| Compound | Case | Method | Remark | Result |
|---|---|---|---|---|
| SiF₃(NHCH₃) + HF reaction yielding CH₃(NH₂) + SiF₄ in water | undissociated solutes at 1 mol L⁻¹ in pure water, no explicit solvent molecules | PBE0-D3(BJ)/SMD//B3LYP-D4 | checked against only a few measurements; the continuum hydrates HF too weakly | ΔG_rxn at 25 °C -47.2 kJ mol⁻¹ |
| layered hexagonal (held flat) Al0.75Sc0.25N with Zr on 6.25% of the cation sites and compensating vacancies on 2.08% of the cation sites | clamped to the wurtzite phase's (0001) plane at +2% biaxial strain, one quasi-random Al32Sc12Zr3N48 cell | r2SCAN+rVV10 | - | Al effective coordination number 4.0; mean bond distance of Al to its bonded neighbours 1.914 Å; Sc effective coordination number 4.6; mean bond distance of Sc to its bonded neighbours 2.081 Å; Zr effective coordination number 4.6; mean bond distance of Zr to its bonded neighbours 2.076 Å |